First-principles data

interstitial O at the asymmetric 52.2° grain boundary (3 -4 0)/(2 -11 10) (Σ75) in CsCl-type NiAl, site ranked 73 of 141 from the most stable by a learned potential, 0.81 solute atoms per nm² / GGA-PBEsol (remark: not checked against measurements; it moved off that site as it relaxed; may depend on the cell's size) / segregation energy from its most stable site in bulk NiAl (negative if bound): -1.33 eV